Relaxed structures from a DFT study of these cases:
- a bilayer of WSSe (S-W-Se from the bottom) on WSSe (Se-W-S from the bottom) in AbA BcB stacking; under a vertical pressure of 1 GPa, sites lettered from the bottom, anions in capitals
- a bilayer of WSSe (S-W-Se from the bottom) on WSSe (Se-W-S from the bottom) midway between AbA BcB and AbA CaC stacking; under a vertical pressure of 1 GPa, sites lettered from the bottom, anions in capitals
- a bilayer of WSSe (S-W-Se from the bottom) on WSSe (Se-W-S from the bottom) in AbA AbA stacking; under a vertical pressure of 1 GPa, sites lettered from the bottom, anions in capitals
- a bilayer of WSSe (S-W-Se from the bottom) on WSSe (Se-W-S from the bottom) sliding from AbA BcB to AbA CaC stacking; under a vertical pressure of 1 GPa, sites lettered from the bottom, anions in capitals
- a bilayer of WSSe (S-W-Se from the bottom) on WSSe (Se-W-S from the bottom) with its upper layer shifted 1/6 of the cell's long diagonal from AbA AbA stacking; under a vertical pressure of 1 GPa, sites lettered from the bottom, anions in capitals
- a bilayer of WSSe (S-W-Se from the bottom) on WSSe (Se-W-S from the bottom) with its upper layer shifted 5/12 of the cell's long diagonal from AbA AbA stacking; under a vertical pressure of 1 GPa, sites lettered from the bottom, anions in capitals

They can include metastable forms, forms that only their symmetry keeps from distorting, and reference structures, such as a clean host or a free molecule. Many lattices were held, and may come from another functional.

A free-standing sheet (2 S, 2 Se and 2 W atoms), relaxed in r2SCAN+rVV10 under a vertical pressure of 1 GPa:
6
Lattice="2.803 -1.6183 0 2.803 1.6183 0 0 0 24" pbc="T T F"
Se 0 0 6.991
W 1.869 0 8.689
S 0 0 10.219
S 0 0 13.781
W 1.869 0 15.311
Se 0 0 17.009

A free-standing sheet (2 S, 2 Se and 2 W atoms), relaxed in r2SCAN+rVV10 with the layers' lateral shift held under a vertical pressure of 1 GPa:
6
Lattice="2.803 -1.6183 0 2.803 1.6183 0 0 0 24" pbc="T T F"
Se 0.004 0 7.116
W 1.869 0 8.814
S 5.602 0 10.343
S 0.938 0 13.657
W 2.803 0 15.186
Se 0.931 0 16.884

A free-standing sheet (2 S, 2 Se and 2 W atoms), relaxed in r2SCAN+rVV10 under a vertical pressure of 1 GPa:
6
Lattice="2.803 -1.6183 0 2.803 1.6183 0 0 0 24" pbc="T T F"
Se 0 0 7.284
W 1.869 0 8.982
S 0 0 10.511
S 1.869 0 13.489
W 3.737 0 15.018
Se 1.869 0 16.716

A free-standing sheet (2 S, 2 Se and 2 W atoms), relaxed in r2SCAN+rVV10 with the layers' lateral shift held under a vertical pressure of 1 GPa:
6
Lattice="2.803 -1.6183 0 2.803 1.6183 0 0 0 24" pbc="T T F"
Se 5.604 0 7.258
W 1.869 0 8.955
S 0.002 0 10.485
S 2.334 0 13.516
W 4.205 0 15.044
Se 2.337 0 16.742

A free-standing sheet (2 S, 2 Se and 2 W atoms), relaxed in r2SCAN+rVV10 with the layers' lateral shift held under a vertical pressure of 1 GPa:
6
Lattice="2.803 -1.6183 0 2.803 1.6183 0 0 0 24" pbc="T T F"
Se 0 0 7.233
W 1.869 0 8.93
S 0 0 10.46
S 2.803 0 13.54
W 4.672 0 15.07
Se 2.803 0 16.767

A free-standing sheet (2 S, 2 Se and 2 W atoms), relaxed in rev-vdW-DF2 under a vertical pressure of 1 GPa:
6
Lattice="2.8004 -1.6168 0 2.8004 1.6168 0 0 0 24" pbc="T T F"
Se 0 0 6.993
W 1.867 0 8.71
S 0 0 10.253
S 0 0 13.747
W 1.867 0 15.29
Se 0 0 17.007

A free-standing sheet (2 S, 2 Se and 2 W atoms), relaxed in rev-vdW-DF2 with the layers' lateral shift held under a vertical pressure of 1 GPa:
6
Lattice="2.8004 -1.6168 0 2.8004 1.6168 0 0 0 24" pbc="T T F"
Se 0.004 0 7.113
W 1.867 0 8.83
S 5.597 0 10.373
S 0.937 0 13.628
W 2.8 0 15.17
Se 0.93 0 16.887

A free-standing sheet (2 S, 2 Se and 2 W atoms), relaxed in rev-vdW-DF2 under a vertical pressure of 1 GPa:
6
Lattice="2.8004 -1.6168 0 2.8004 1.6168 0 0 0 24" pbc="T T F"
Se 0 0 7.292
W 1.867 0 9.008
S 0 0 10.551
S 1.867 0 13.449
W 3.734 0 14.991
Se 1.867 0 16.708

A free-standing sheet (2 S, 2 Se and 2 W atoms), relaxed in rev-vdW-DF2 with the layers' lateral shift held under a vertical pressure of 1 GPa:
6
Lattice="2.8004 -1.6168 0 2.8004 1.6168 0 0 0 24" pbc="T T F"
Se 5.599 0 7.262
W 1.867 0 8.978
S 0.002 0 10.522
S 2.332 0 13.479
W 4.201 0 15.021
Se 2.335 0 16.738

A free-standing sheet (2 S, 2 Se and 2 W atoms), relaxed in rev-vdW-DF2 with the layers' lateral shift held under a vertical pressure of 1 GPa:
6
Lattice="2.8004 -1.6168 0 2.8004 1.6168 0 0 0 24" pbc="T T F"
Se 0 0 7.237
W 1.867 0 8.954
S 0 0 10.497
S 2.801 0 13.503
W 4.667 0 15.046
Se 2.8 0 16.763

A free-standing sheet (2 S, 2 Se and 2 W atoms), relaxed in optB86b-vdW under a vertical pressure of 1 GPa:
6
Lattice="2.7986 -1.6158 0 2.7986 1.6158 0 0 0 24" pbc="T T F"
Se 0 0 6.989
W 1.866 0 8.706
S 0 0 10.25
S 0 0 13.75
W 1.866 0 15.294
Se 0 0 17.011

A free-standing sheet (2 S, 2 Se and 2 W atoms), relaxed in optB86b-vdW with the layers' lateral shift held under a vertical pressure of 1 GPa:
6
Lattice="2.7986 -1.6158 0 2.7986 1.6158 0 0 0 24" pbc="T T F"
Se 0.004 0 7.107
W 1.866 0 8.824
S 5.593 0 10.368
S 0.937 0 13.632
W 2.798 0 15.176
Se 0.929 0 16.893

A free-standing sheet (2 S, 2 Se and 2 W atoms), relaxed in optB86b-vdW under a vertical pressure of 1 GPa:
6
Lattice="2.7986 -1.6158 0 2.7986 1.6158 0 0 0 24" pbc="T T F"
Se 0 0 7.283
W 1.866 0 9
S 0 0 10.544
S 1.866 0 13.457
W 3.731 0 15
Se 1.866 0 16.717

A free-standing sheet (2 S, 2 Se and 2 W atoms), relaxed in optB86b-vdW with the layers' lateral shift held under a vertical pressure of 1 GPa:
6
Lattice="2.7986 -1.6158 0 2.7986 1.6158 0 0 0 24" pbc="T T F"
Se 5.595 0 7.253
W 1.866 0 8.97
S 0.002 0 10.514
S 2.331 0 13.486
W 4.198 0 15.029
Se 2.333 0 16.747

A free-standing sheet (2 S, 2 Se and 2 W atoms), relaxed in optB86b-vdW with the layers' lateral shift held under a vertical pressure of 1 GPa:
6
Lattice="2.7986 -1.6158 0 2.7986 1.6158 0 0 0 24" pbc="T T F"
Se 0 0 7.229
W 1.866 0 8.946
S 0 0 10.49
S 2.799 0 13.51
W 4.664 0 15.054
Se 2.798 0 16.771

A free-standing sheet (2 S, 2 Se and 2 W atoms), relaxed in LDA under a vertical pressure of 1 GPa:
6
Lattice="2.7634 -1.5954 0 2.7634 1.5954 0 0 0 24" pbc="T T F"
Se 0 0 7.03
W 1.842 0 8.732
S 0 0 10.261
S 0 0 13.739
W 1.842 0 15.268
Se 0 0 16.97

A free-standing sheet (2 S, 2 Se and 2 W atoms), relaxed in LDA with the layers' lateral shift held under a vertical pressure of 1 GPa:
6
Lattice="2.7634 -1.5954 0 2.7634 1.5954 0 0 0 24" pbc="T T F"
Se 0.003 0 7.165
W 1.842 0 8.866
S 5.523 0 10.396
S 0.925 0 13.604
W 2.763 0 15.134
Se 0.918 0 16.835

A free-standing sheet (2 S, 2 Se and 2 W atoms), relaxed in LDA under a vertical pressure of 1 GPa:
6
Lattice="2.7634 -1.5954 0 2.7634 1.5954 0 0 0 24" pbc="T T F"
Se 0 0 7.376
W 1.842 0 9.077
S 0 0 10.608
S 1.842 0 13.393
W 3.685 0 14.922
Se 1.842 0 16.624

A free-standing sheet (2 S, 2 Se and 2 W atoms), relaxed in LDA with the layers' lateral shift held under a vertical pressure of 1 GPa:
6
Lattice="2.7634 -1.5954 0 2.7634 1.5954 0 0 0 24" pbc="T T F"
Se 5.525 0 7.341
W 1.842 0 9.042
S 0.002 0 10.572
S 2.301 0 13.428
W 4.145 0 14.958
Se 2.304 0 16.659

A free-standing sheet (2 S, 2 Se and 2 W atoms), relaxed in LDA with the layers' lateral shift held under a vertical pressure of 1 GPa:
6
Lattice="2.7634 -1.5954 0 2.7634 1.5954 0 0 0 24" pbc="T T F"
Se 5.526 0 7.313
W 1.842 0 9.014
S 0 0 10.544
S 2.764 0 13.456
W 4.606 0 14.986
Se 2.763 0 16.687

A free-standing sheet (2 S, 2 Se and 2 W atoms), relaxed in r2SCAN+rVV10 with the layers' lateral shift held under a vertical pressure of 1 GPa:
6
Lattice="2.803 -1.6183 0 2.803 1.6183 0 0 0 24" pbc="T T F"
Se 2.803 1.614 7.189
W 1.869 -0.001 8.886
S 2.803 -1.613 10.415
S 2.803 0.4 13.585
W 4.672 0.405 15.114
Se 2.803 0.409 16.811
